Simulation summary

Within GGA-PBEsol, the (10-10) face of L11 NiCu (3.6 Å film) is found to have an average nearest-neighbour interatomic distance of 2.383 angstrom, a slab thickness d between the centres of the outermost atoms of 2.518 angstrom and a minimum interatomic distance of 2.317 angstrom. Within GGA-PBE, a sheet of 3R-MoSe2 (R3m) (4 layers) (remark: doubtful) is found to have an EA of 3.93 eV. Within SevenNet-0+D3(BJ) (machine-learned potential), a free-standing 2D crystal of rhombohedral bismuth triiodide (1 layer) is found to have a cleaving energy of 0.20 J/m². The (10-10) surface of HfN (P63/mmc) (10.8 Å film) was studied in GGA-PBEsol, where its work function Φ equals 3.83 eV. In experiments on HfN (Fm-3m), the work function is 3.7 eV.